We ran transition-state theory on HSE06-D3(BJ)//r²SCAN+rVV10 on the etch step (*O)3SiF + COF2(g) → (*O)2SiF2 + *OCOF (COF2 breaking the Si-O back bond) on a-SiO2 with a surface fluorine concentration of 4.1 at./nm² (at the Si atom initially bonded to one F (1.56 Å) and three O (1.61, 1.62, 1.64 Å), 1.64 Å bond cleaved, 1.45 nm² surface cell) (remark: r2SCAN+rVV10 missed its lab check on barriers; one patch of a glass that a learned potential made; one site of one small amorphous model; the surface is metastable, as it has a lower form) and found that its log10 of the reaction rate per free site in s⁻¹ from the gas phase at 1 Torr and 25 °C is -28.5, its log10 of the reaction rate per free site in s⁻¹ from the gas phase at 1 Torr and 250 °C is -16.0, its log10 of the reaction rate per free site in s⁻¹ from the gas phase at 1 Torr and 600 °C is -9.2, its log10 of the rate constant in s⁻¹ for passage from the adsorbed state through the TS at 25 °C is -21.5, its log10 of the rate constant in s⁻¹ for passage from the adsorbed state through the TS at 250 °C is -7.4 and its log10 of the rate constant in s⁻¹ for passage from the adsorbed state through the TS at 600 °C is 0.1.

We ran r²SCAN+rVV10 + transition-state theory with a kT/h prefactor on V_O close to an interface of Si(001)/SiO2/Al-doped HfO2 (0.8 Å into the amorphous SiO2 from interface 2, the first interface of SiO2 with HfO2, total charge 0, reaction: Si-Si + H2O → Si-OH + H-Si) (remark: one path at one site in one model; an end point may not be fully relaxed; not checked against measurements) and found that its base-10 logarithm of the zero-point-corrected forward rate in s⁻¹ at 125 °C is -5.1, its base-10 logarithm of the zero-point-corrected forward rate in s⁻¹ at 400 °C is 2.5, its log10 of the backward rate constant in s⁻¹, including ZPE correction, at 125 °C is -22.5 and its log10 of the backward rate constant in s⁻¹, including ZPE correction, at 400 °C is -7.8.

When interstitial nitrogen in gallium aluminum phosphide (GaAl3P4) (P-43m, no. 215) (ordered alloy) is calculated with DD-RSH-CAM (remark: a lower state may be missing; this method missed its lab check on levels), the ZPL (h⁺ capture at q = -1) is 1.60 eV, the reorganization energy for hole capture by the q = -1 defect is 0.58 eV, the mean phonon energy ħω for hole capture at q = -1 is 55 meV, the lower bound to the Huang-Rhys S factor for hole capture at a centre in charge state -1 is 10.7, the classical activation energy for non-radiative capture of a hole by the defect with charge -1 is 0.44 eV and the emission peak energy for radiative hole capture in charge state -1 is 1.02 eV.

We ran DD-PBE0 on HSE06 geometries on silver substituting for zinc adjacent to nitrogen substituting for oxygen in zinc monoxide (ZnO) (charge +2, spin 1, about Cs symmetry, nucleus: O with 1 N at 1.26 Å and 2 Zn at 2.11 Å, 1.26 Å from the atom with the most spin) and found that its ¹⁷O hyperfine coupling (A_xx + A_yy + A_zz)/3 is -22.6 MHz, its axial component of the ¹⁷O hyperfine tensor, (A∥ − A_iso)/2 is 22.5 MHz, its ¹⁷O NQCC is -7.89 MHz and its spin-up minus spin-down electron count in the atom's Voronoi cell is 0.481 electrons.

When tin substituting for yttrium in C-type yttrium(III) oxide (6-fold O-coordinated Y site, mean distance 2.28 Å, total magnetic moment 0 μB for q = -1 and 1 μB for q = -2) is calculated with r²SCAN + one-dimensional multiphonon theory with HSE06 coupling (remark: one charge is never the lowest (negative U); such values missed their lab check badly, and real capture can be far faster), the electron capture cross section by direct multiphonon emission at room temperature for the defect in charge state -1 is 1.5e-22 cm².

When an iridium substitutional in diamond (carbon) (total spin moment of 1 μB in the 0 charge state and 0 μB in the -1 charge state) is calculated with r2SCAN, the total mass-weighted distortion ΔQ (0/-1) is 1.73 amu^½ Å and the maximum atomic displacement between charge states 0 and -1 is 0.11 Å.

When a germanium substitutional adjacent to a native silicon interstitial in elemental silicon (Si) (total spin moment of 0 μB in the +2 charge state and 1 μB in the +1 charge state) is calculated with HISS + one-dimensional multiphonon theory with HSE06 coupling (remark: one charge is never the lowest (negative U); the carrier changes its orbital on the way; such values missed their lab check badly, and real capture can be far faster), the σ_p(T = 300 K) for direct multiphonon capture of a hole at a defect of charge +1 is 1.1e-18 cm².

When an O atom (bonded to 1 In and 3 Zn; 3.53 Å from the defect) at interstitial H (charge +1; as a hydroxyl; nearest metals Zn at 2.4 Å, Zn at 2.5 Å, In at 2.6 Å, Zn at 2.6 Å and Zn at 3.0 Å) in amorphous In-Zn-O with In:Zn = 2:1 is calculated with HSE06 on r²SCAN geometries (remark: such values missed their lab check; a learned potential made the glass), the NQCC C_Q for ¹⁷O is 1.96 MHz.

When the reaction O-GaMe2* + H2O → O-GaMe(OH)* + CH4 (co-reactant's ligand exchange; following O-H* + GaMe3 → O-GaMe2* + CH4; the grafted Ga is bonded to one O and one OH of the surface) on hydroxylated In2O3 (bixbyite) (111), 3.4 bridging OH/nm^2 (surface cell area 1.78 nm²) is calculated with HSE06-D3(BJ)//r²SCAN+rVV10 (remark: r2SCAN+rVV10 missed its lab check on barriers; the barrier may be largely the molecule's release from another site), the E_a, largest rise from a local minimum to a saddle point is 1.40 eV.

When an O atom (bonded to 3 Ga at 1.83 to 1.93 Å) in amorphous Ga2O3 (defect-free, quenched sample 7) is calculated with r²SCAN with semicore states (remark: such values missed their lab check; a learned potential made the glass), the NQCC C_Q for ¹⁷O is 5.55 MHz.

When ZnTe (F-43m) with P on 1.56% of the Te sites (2.8×10²⁰ cm⁻³) (periodic array of neutral dopants, at the undoped r2SCAN+rVV10 lattice) is calculated with r2SCAN (remark: not checked against measurements), the mean lattice strain Δa/a on cell relaxation is -0.197 %, the Δa/a per unit doping concentration is -7.07 Å³ and the calculated ΔE_g from dopant-induced strain only is 0.030 eV.

We ran PBEsol ΔSCF on r²SCAN+rVV10 geometries on a Cl atom (bonded to 2 La of the surface; accepting 2 H bonds from O) of reacted HCl (split into Cl (on La) and H (on O)) on hydroxylated hexagonal La2O3(0001), with 10.0 OH per nm² (coverage 0.83 per nm²) (remark: its lab check passed, but had no case like this; one of several forms of this termination; the surface is metastable, as it has a lower form; other products may be lower; a little less sure, as it converged slowly) and found that its Cl 2p3/2 core-level binding energy (CLBE, from the surface's pre-adsorption vacuum level, aligned to one measured peak) is 201.79 eV.

We ran PBEsol on r²SCAN geometries on vacancy-mediated germanium diffusion in pentatitanium trisilicide (Ti5Si3) (P6_3/mcm, no. 193) (begun from Ge on an Ti site and an Ti vacancy, lowest pair configuration with Ge relocated to an Si site) (remark: not checked against measurements; the host rearranges differently round the pair and the lone vacancy) and found that its solute–vacancy binding enthalpy at 0 K (positive when the pair is bound) is 0.37 eV.

We ran r²SCAN+rVV10 on the reaction O-H* + ZrBr4 → O-ZrBr3* + HBr (first ligand exchange) on hydroxylated monoclinic HfO2 (-111) with terminal and bridging OH densities of 2.3 and 2.3 nm⁻² respectively (1.31 nm² surface cell) (remark: includes a rearrangement of the surface; other bonds change too) and found that its ΔZPE_ads (pre-reaction state) is 0.02 eV.

When the etch step (*C)3Si• + HCl(g) → (*C)3SiCl + H(g) (the dangling bond taking Cl from HCl) on H-covered 4H-SiC(0001) with one adatom bound to each topmost Si (0.98 nm² supercell) is calculated with transition-state theory on RPBE//r²SCAN+rVV10 (remark: r2SCAN+rVV10 missed its lab check on barriers; on the hexagonally stacked one of this polytype's two terraces; semilocal DFT tends to lower or remove radicals' barriers), the log10 of the reaction rate per free site in s⁻¹ from the gas phase at 1 Torr and 25 °C is -6.5, the log10 of the reaction rate per free site in s⁻¹ from the gas phase at 1 Torr and 250 °C is -2.3 and the log10 of the reaction rate per free site in s⁻¹ from the gas phase at 1 Torr and 600 °C is 0.1.

We ran r2SCAN on a regular Si-Si bond with added H and F near the interface of SiO2 on Si(001) (model 2) (1.9 angstroms inside the silicon from interface 1) (remark: one site in one model; this method missed its lab check) and found that its equilibrium Si-H bond length, charge state 0 is 1.466 Å, its harmonic wavenumber of the Si-H stretching vibration for charge state 0 is 2347 cm-1, its anharmonic Si-H stretch LVM frequency, charge state 0 is 2295 cm-1, its harmonic Si-D stretching-mode wavenumber in the 0 charge state is 1688 cm-1 and its Si-D stretch frequency including anharmonicity, defect charge 0 is 1662 cm-1.

We ran harmonic transition-state theory on optB88-vdW//rev-vdW-DF2 on the reaction Al(dmap)I* → AlI* + dmap* on Al/Cu-terminated θ-CuAl2(101) (dmap: 1-dimethylamino-2-propoxide) (remark: the same calculation in rev-vdW-DF2 missed its lab check on barriers) and found that its lg(k_fwd/s⁻¹) at 200 °C is -1.8, its lg(k_fwd/s⁻¹) at 300 °C is 1.0, its lg(k_fwd/s⁻¹) at 400 °C is 2.9 and its log10 of the reverse rate coefficient in s⁻¹ per surface site at 300 °C, for unit coverages of the reacting species is 5.6.

When a C atom (bonded to 2 H, N and C; one of 4 alike) of intact adsorbed Hf(NEtMe)4 on OH-terminated amorphous Al2O3 (7.2 OH nm⁻²) (surface coverage 0.45 nm⁻²) is calculated with r²SCAN+rVV10 (remark: one small patch, and a learned potential made the glass; the surface is metastable, as it has a lower form; at best metastable, as a reacted form is lower), the internuclear distance of the carbon-hydrogen bond is 1.10 Å, the internuclear distance of the carbon-nitrogen bond is 1.49 Å, the length of the C–C bond is 1.52 Å and the height relative to the topmost heavy atom of the surface before adsorption is 0.5 Å.

We ran r²SCAN on HSE06 geometries on manganese substituting for gallium adjacent to a nitrogen vacancy in gallium mononitride (GaN) (charge 0, spin 5/2, about Cs symmetry, nucleus: Mn with 3 N at 2.06 Å, part of the defect and with the most spin) and found that its spin-up minus spin-down electron count in the atom's Voronoi cell is 4.465 electrons.

When the reaction Ge2H6(g) → GeH3* + GeH3* (dissociative adsorption) at the two atoms of one dimer (bare Si and bare Si) on otherwise H-covered Si0.25Ge0.75(001)-2×1, strained to the lattice of Si (−3.0%) (2.36 nm² cell) is calculated with RPBE//r²SCAN+rVV10 (remark: r2SCAN+rVV10 missed its lab check on barriers; a lower path may exist; one random arrangement of the alloy), the activation barrier from the adsorbed state is 0.77 eV, the transition-state energy relative to the separated reactants is 1.00 eV, the reverse barrier is 2.74 eV and the energetic span δE, max(E_j − E_i) with state j after state i is 1.00 eV.

When cation-deficient wurtzite ZnO with 6.25% of cation sites vacant to compensate Y on 12.5% of cation sites (stress-free, Zn39Y6O48 SQS supercell, one configuration) is calculated with r²SCAN+rVV10 (remark: this method missed its lab check), the ε∞ (E ⊥ c) is 4.15 and the optical dielectric constant along the c-axis is 4.24.

When the reaction Hf-O + HCl → Hf-Cl + H-O of one molecule with one Hf-O bond in non-crystalline HfAl2O5 (one representative bond of length 2.07 Å between the attacked Hf (bound to 7 O) and the departing O (bound to 1 Al and 2 Hf, at 109° and 114° to the bond)) is calculated with r²SCAN+rVV10 (remark: this method missed its lab check on reaction energies; a learned potential made the glass; other bonds change too; the search is unsure in glasses with a metal; the molecule falls apart with no barrier; the attacked bond doesn't fully break), the reaction free energy (25 °C, 1 bar of each gas) is 2.38 eV, the reaction free energy (400 °C, 1 bar of each gas) is 3.00 eV and the reaction free energy (900 °C, 1 bar of each gas) is 3.79 eV.

When a Ga atom (neighbours O at 1.89, 1.93, 1.97, 2.01 and 2.04 Å; nearest metal In at 3.01 Å) in amorphous In-Ga-O with In:Ga = 1:1 (non-defective cell, melt-quench realization 7) is calculated with r2SCAN (remark: not checked against measurements; a learned potential made the glass), the Ga 1s binding energy shift without final-state effects, relative to the Ga average in the defect-free film is -0.02 eV.

We ran PBEsol on HSE06 geometries on a sulfur substitutional adjacent to interstitial oxygen in germanium (Ge) (at the measured lattice, charge +1, spin 1/2, about C1 symmetry, nucleus: Ge with 4 Ge at 2.44 to 2.45 Å, 3.92 Å from the atom with the most spin) and found that its spin-up minus spin-down electron count in the atom's Voronoi cell is 0.028 electrons.

We ran RPBE//rev-vdW-DF2 on the reaction NH* + O* → OH* + N* on Al/Cu-terminated η2-CuAl(001) (axes b < c < a) (remark: not checked against measurements) and found that its reaction energy relative to isolated adsorbed species, without coadsorbate interactions is 0.61 eV.

We ran HSE06+D3(BJ) on an O dangling bond with a single Hf back neighbor near the interface of an amorphous HfO2 film on monolayer MoS2 (1.4 Å into the amorphous HfO2 from interface 1, total charge 0, reaction: O-H + H′2 → O-H′ + HH′) (remark: one path at one site in one model; more than one step, with one saddle converged; not checked against measurements) and found that its E_a,fwd is 1.18 eV and its reverse barrier is 1.18 eV.

We ran r2SCAN on P on Si's site next to Ti on Hf's site in HfSiO4 (I41/amd) (in its lowest form at each charge) (remark: not checked against measurements) and found that its ΔV_rel (q = +1, E_F = E_V) is -8.2 Å³, its Ω_rel for q = +1 with E_F at the conduction-band minimum is -4.2 Å³, its change in formation energy per unit tensile biaxial strain in the (001) plane for charge state +1 with the Fermi level at the valence band maximum is 164 meV/%, its strain sensitivity of the defect formation energy under [100] uniaxial tensile stress, signed minimum over orientations (q = +1, Fermi level at VBM) is 75 meV/% and its formation energy change per unit tensile strain under [100] uniaxial stress, highest value over orientations, q = +1, E_F at the valence band maximum is 80 meV/%.

We ran PBEsol ΔSCF on r²SCAN+rVV10 geometries on a Hf atom (in C11H22HfN3; bonded to 3 N and 5 C, and to N of the surface) of reacted HfCp(NMe2)3 (split into C11H22HfN3 (on N and Si) and H (on N)) on clean β-Si3N4(0001) slab (surface coverage 0.67 nm⁻²) (remark: its lab check passed, but had no case like this; the surface is metastable, as it has a lower form; its calibration, in a metal, may not carry over; other products may be lower; less sure for a transition metal in a compound) and found that its Hf 4f7/2 core-level binding energy (CLBE, from the surface's pre-adsorption vacuum level, aligned to one measured peak) is 21.84 eV.

When Ru substituting for Sc at the coincidence interface of Al3Sc(111) with Ta-terminated WC-type TaN(0001) (one solute atom per 0.87 nm², matched at 1:4 surface cells, rotated by 0°, TaN strained by -1.6% and -1.6%) is calculated with r2SCAN (remark: this method missed its lab check; an idealized interface, with no sites tried inside the TaN; the host has moments that may be an artifact; the conductor would break within itself first), the ΔW_sep per solute atom (Rice-Wang), solute on the TaN fracture surface, negative for embrittlement is 1.81 eV and the change in interfacial work of separation ΔW_sep per area, solute on the TaN side after fracture is 0.33 J/m².

When O2* → 2 O* on Cl-precovered Ir(111) (7.8 Cl/nm²) (1.03 nm² surface supercell) is calculated with rev-vdW-DF2 (remark: not checked against measurements; the layer rearranges into a higher form than its reference, and a lower one may exist; the search may have missed a lower arrangement of the layer), the reaction energy relative to isolated adsorbed species, without coadsorbate interactions is -1.24 eV.

When the recoil ejection of Cl from the surface of Cl/Mo(110) at a coverage of 1.2 atoms/nm² (outermost Cl atom with 3 Cl-Mo bonds to the surface, 4.639 eV recoil along the outward surface normal, 0.84 nm² cell, 0 K, single trajectory) is calculated with r²SCAN molecular dynamics, the normal component of the Cl kinetic energy after 10.36 fs is 4.01 eV, the normal component of the Cl kinetic energy after 22.64 fs is 2.95 eV, the normal component of the Cl kinetic energy after 37.2 fs is 2.03 eV, the normal component of the Cl kinetic energy after 51.69 fs is 1.45 eV, the normal component of the Cl kinetic energy after 72.54 fs is 1.00 eV and the normal component of the Cl kinetic energy after 97.24 fs is 0.74 eV.

When solid C4N4S4Si (SMILES S=C=N[Si](N=C=S)(N=C=S)N=C=S) (molecular crystal, sp. gr. I41/a, Z(primitive) = 8) is calculated with rev-vdW-DF2 (remark: this method missed its lab check on differences between like compounds), the zero-point energy change on sublimation is -3.0 kJ mol⁻¹.